Mg5Ag2Sb4 (I-4) by r2SCAN meta-GGA -> volume 26.7 A^3/atom
monoclinic MnPtO<sub>4</sub> (P2/m, No. 10), temperature: 300 by HSE06 hybrid DFT (remark: without scattering by spins) -> κ<sub>L</sub> along the highest-κ<sub>L</sub> direction (BTE, HSE06, 300 K) 67.17 W/m·K, κ<sub>L</sub>,avg (300 K, isotopically pure, BTE, HSE06) 42.59 W/m·K, lattice thermal conductivity κ<sub>a</sub> at 300 K (Boltzmann transport, HSE06 hybrid functional) 29.19 W/m·K, phononic thermal conductivity κ<sub>ph</sub> parallel to the crystallographic b axis at 300 K from the BTE at the HSE06 level 67.17 W/m·K, lattice thermal conductivity along the c axis at 300 K (BTE, HSE06) 30.42 W/m·K
cubic LiZrPdIn (F-43m, No. 216) by HSE06 hybrid DFT -> magnetic moment per atom 0.00 μB/atom
NiPt4S5 (P42/mmc), (105) surface, no spin by r2SCAN meta-GGA -> specific surface energy 0.86 J/m^2
orthorhombic LiB<sub>4</sub> (Immm, No. 71) by r2SCAN, for the best-conducting or the mean polarisation (remark: above a zero of ε1 at 5.60 eV that is too damped to count) -> lowest plasmon energy for the electric field along the most conductive direction or averaged over directions 21.71 eV
tetragonal KFe<sub>2</sub>P<sub>2</sub> (I4/mmm, No. 139) by r2SCAN meta-GGA -> max. atomic moment 2.60 μB, μ<sub>0M</sub> 0.00 T, min(E<sub>non</sub>-FM) − E<sub>FM</sub> -251 meV per magnetic atom
CaY2S3 (P63/mmc) by r2SCAN meta-GGA -> mass density 3.98 g cm⁻³, formation energy ΔE<sub>cp</sub> relative to the most competing phases 58 meV atom⁻¹, energy of cohesion 5.47 eV per atom, total DOS at the Fermi energy 0.27 per eV per atom
orthorhombic Sr<sub>3</sub>W<sub>2</sub>O<sub>3</sub>N<sub>4</sub> (Fmm2, No. 42) by rev-vdW-DF2 -> formation energy per atom -1.79 eV per atom
tetragonal LiCrN<sub>2</sub> (I-42d, No. 122) by SCAN -> volume 10.9 A^3/atom
cubic Li<sub>2</sub>PtSi (F-43m, No. 216), (111) face by r2SCAN meta-GGA -> specific surface energy 0.70 J/m^2
tetragonal AgHg<sub>2</sub>GaTe<sub>4</sub> (I-42m, No. 121) by r2SCAN meta-GGA -> electronic dielectric permittivity ε<sub>el</sub> (r2SCAN meta-GGA) 12.09
tetragonal HgAl<sub>2</sub>GeAs<sub>4</sub> (I-42m, No. 121) by HSE06 hybrid DFT -> calculated band gap E<sub>g</sub> 1.32 eV
Bi3TiO7 (C2221) by r2SCAN meta-GGA -> hyperbolic bandwidth 0.10 eV, C*<sub>ab</sub> 6, CIE 1976 lightness (L*) 50, CIE a* 1, CIELAB b* -6, lowest principal plasma energy 1.20 eV
rhombohedral CuVO<sub>3</sub> (R-3c, No. 167) by r2SCAN meta-GGA -> volume 9.6 A^3/atom
tetragonal CoTiN<sub>2</sub> (I-42d, No. 122), (213) face by r2SCAN meta-GGA (remark: may be polar) -> specific surface energy 1.94 J/m^2
orthorhombic K<sub>2</sub>Hg<sub>2</sub>Sb<sub>2</sub>Te<sub>5</sub>S (Pmn2<sub>1</sub>, No. 31) by r2SCANh -> calculated band gap E<sub>g</sub> 1.53 eV